Within HSE06 under pressure (with r2SCAN+rVV10's cells and pressures), Sr3CaSiI4 [C2/m] is found to have a HSE06 volume deformation potential of the minimum direct band gap of 3.59 eV.
KTl3Cl4 [Pm-3m] was studied in HSE06 under pressure (with r2SCAN+rVV10's cells and pressures), where its HSE06 volume deformation potential of the minimum direct band gap equals 4.47 eV.
tetragonal CsAuI3 perovskite [I4/mmm] was studied in HSE06 under pressure (with r2SCAN+rVV10's cells and pressures), where its HSE06 volume deformation potential of the minimum direct band gap equals 5.05 eV.
Rb5S2Cl [P212121] was studied in HSE06 under pressure (with r2SCAN+rVV10's cells and pressures), where its HSE06 volume deformation potential of the minimum direct band gap equals -2.70 eV.
Within HSE06 under pressure (with r2SCAN+rVV10's cells and pressures), Ba2ScAlTe5 [Cmc21] is found to have a HSE06 volume deformation potential of the minimum direct band gap of 2.99 eV.
Ba3AlS4Cl [Pnma] was studied in HSE06 under pressure (with r2SCAN+rVV10's cells and pressures), where its HSE06 volume deformation potential of the minimum direct band gap equals -0.62 eV.
Within HSE06 under pressure (with r2SCAN's cells and pressures), InPaF6 [P-6] is found to have a HSE06 volume deformation potential of the minimum direct band gap of 4.22 eV.
defect chalcopyrite cadmium gallium selenide was studied in HSE06 under pressure (with r2SCAN+rVV10's cells and pressures), where its HSE06 volume deformation potential of the minimum direct band gap equals -1.93 eV.